Simulation summary

According to r2SCAN+SOC, the point defect V_Ge^{0} (next to 2 Hf, 3 Pd and 4 Sc) in Pd3HfSc2Ge3 (space group Amm2, No. 38) (36-atom simulation cell, with respect to the elemental phases) (remark: doubtful: it includes the strain energy of another functional's geometry) has a formation energy of 3.0 eV.
According to HSE12, the (110) surface plane of Ba4SbBr5 (space group C2/m, No. 12) (film thickness 4.7 Å) has an ionization potential of 4.2 eV.